dissociation of adsorbed CH2CHCH(CH2)O into adsorbed CH2CHCHCH2 and O on Rh(100); r2SCAN+rVV10//rev-vdW-DF2 (remark: not checked against measurements); energy change of the surface reaction, each species adsorbed on its own -0.84 eV